First-principles data

Task: estimate the r²SCAN result for LaMg$_3$Pd$_2$ [P6/mmm].
Answer: width of the hyperbolic frequency range 0.00 eV and mean imaginary part of the interband dielectric function from 800 to 2500 nm 46

Task: estimate the r²SCAN result for HfTi$_2$Ni$_4$As$_4$ [Pm].
Answer: E$_{form}$ -0.78 eV/atom